Simulation summary

| Crystal | Case | Theory | Remark | Thermochemical reaction threshold ΔE(0 K) [eV] |
|---|---|---|---|---|
| the gas-phase dissociative ionization e⁻ + Ta(O)H(OiPr)2 → TaH(OiPr)2 + O⁺ + 2 e⁻ | - | ωB97M-V//ωB97X-D3(BJ) | not checked against measurements; a ground state's spin is unsure | 22.14 |
| gas-phase dissociative ionization e⁻ + RhCp(CO)(NCMe) → Rh(CO)(NCMe)⁺ + Cp + 2 e⁻ | NCMe: acetonitrile | ωB97M-V//ωB97X-D3(BJ) | not checked against measurements; a ground state's spin is unsure | 9.43 |